First-principles data

With r²SCAN on HSE06 geometries, we obtain for an Ag–F defect pair (Ag$_\text{Zn}$–F$_\text{O}$) in wurtzite ZnO (charge +1, spin 1/2, about Cs symmetry, nucleus: Zn with 4 O at 1.96 to 1.99 Å, 3.25 Å from the atom with the most spin, mean of 2 alike) (remark: the isotropic part lacks core polarization) a ⁶⁷Zn isotropic hyperfine interaction A$_{iso}$ of -5.53 MHz and an axial hyperfine parameter b(⁶⁷Zn) (where A∥ = a + 2b) of -0.68 MHz.